{"compound": "Hf11N12", "space_group": "P-1, triclinic", "method": "r2SCAN", "volume [Å³/atom]": 11.9}
{"compound": "Gd5Te7", "space_group": "C2/m, monoclinic", "method": "r2SCAN", "volume [Å³/atom]": 33.2}
{"compound": "PtSe4", "space_group": "P21/c", "method": "r²SCAN+rVV10", "volume [Å³/atom]": 22.8}
{"compound": "Ru2TaGd", "space_group": "Fm-3m, cubic", "method": "r2SCAN", "volume [Å³/atom]": 17.5}